We ran PBEsol on a sheet of SnGeSeO3 (remark: doubtful: the cell and its end members may not have kept one structure) and found that its enthalpy of mixing from the two-dimensional end members SnGeO4 and SnGeSe4 of the same structure type is 87.94 meV atom⁻¹.